ZrBi(101) (P4/nmm), 13.4 Å film
functional: rMS-RPBEl
density of states within about 0.2 eV of the Fermi energy: 0.677 states/eV per atom

ordered In0.5Al1.5NAs (P3m1)
functional: LDA
density of states within about 0.2 eV of the Fermi energy: 0.083 states/eV per atom

TiAgIn, (11-20) film, about 9 Å thick, with Mg for the outermost Ag
functional: r2SCAN
density of states within about 0.2 eV of the Fermi energy: 0.515 states/eV per atom
spin polarisation of the electronic states near the Fermi level: 20.00 %
maximum site-projected spin moment: 1.244 μB

Y3PtZn3Si2 (P-62m), (10-10) surface, 17.6 Å film
functional: LDA
density of states within about 0.2 eV of the Fermi energy: 0.438 states/eV per atom

TaSn2S4Se2 (C2/m), 2D sheet, 1 layer
functional: mBEEF
density of states within about 0.2 eV of the Fermi energy: 0.191 states/eV per atom

WPt5(010) (Cmmm), 11.7 Å film
functional: r2SCAN
density of states within about 0.2 eV of the Fermi energy: 1.017 states/eV per atom

PdNi2Ge2 (Pm)
functional: vdW-DF3-opt2
density of states within about 0.2 eV of the Fermi energy: 0.469 states/eV per atom

BaZnSn2(001) (Cmcm), 9.5 Å film
functional: mBEEF
density of states within about 0.2 eV of the Fermi energy: 0.453 states/eV per atom

ordered IrIn0.2Al0.8(101) (P4/mmm), 8.8 Å film
functional: HSE06
density of states within about 0.2 eV of the Fermi energy: 0.291 states/eV per atom

V3Ru5(100) (Pbam), 13.0 Å film
functional: LDA
density of states within about 0.2 eV of the Fermi energy: 0.732 states/eV per atom

V2MoFe(110) (Fm-3m), 6.2 Å film
functional: LDA
density of states within about 0.2 eV of the Fermi energy: 1.119 states/eV per atom

MnGe(10-11) (P6/mmm), 10.8 Å film
functional: PBEsol
density of states within about 0.2 eV of the Fermi energy: 0.768 states/eV per atom
spin polarisation of the electronic states near the Fermi level: -0.71 %
maximum site-projected spin moment: 2.664 μB

NbW4S10 (Cm), 2D sheet, 1 layer
functional: HSE12s
density of states within about 0.2 eV of the Fermi energy: 0.183 states/eV per atom

NiCu2Sn4(010) (C2/m), 8.2 Å film
functional: PBEsol
remark: doubtful
density of states within about 0.2 eV of the Fermi energy: 0.498 states/eV per atom

ZrPd2Au (I4/mmm), (100) surface, 4.0 Å film
functional: r²SCAN+SOC
density of states within about 0.2 eV of the Fermi energy: 1.012 states/eV per atom

TaPt2Ni(100) (Pmmn), 11.0 Å film
functional: PBEsol
density of states within about 0.2 eV of the Fermi energy: 0.514 states/eV per atom

CaAuAs(11-20) (P-6m2), 19.5 Å film
functional: BEEF-vdW
density of states within about 0.2 eV of the Fermi energy: 0.249 states/eV per atom

HfRuNiSi2(100) (I-4m2), 3.8 Å film
functional: HSE06
density of states within about 0.2 eV of the Fermi energy: 0.297 states/eV per atom

YB2C2 (I4/mcm)
functional: PBEsol
density of states within about 0.2 eV of the Fermi energy: 0.171 states/eV per atom

ZrMoGe (Pnma), (001) surface, 16.6 Å film
functional: PBEsol
density of states within about 0.2 eV of the Fermi energy: 0.552 states/eV per atom

Pd2P(111) (Fm-3m), 13.0 Å film
functional: AM05
remark: doubtful
density of states within about 0.2 eV of the Fermi energy: 0.630 states/eV per atom

WSi3C4(010) (Cm), 4.6 Å film
functional: PBEsol
density of states within about 0.2 eV of the Fermi energy: 0.164 states/eV per atom

Sc4GaC2Bi (P-6m2), (11-20) surface, 5.0 Å film
functional: PBEsol
density of states within about 0.2 eV of the Fermi energy: 0.465 states/eV per atom

YbCeSe3 (Cmcm)
functional: r2SCAN
density of states within about 0.2 eV of the Fermi energy: 2.036 states/eV per atom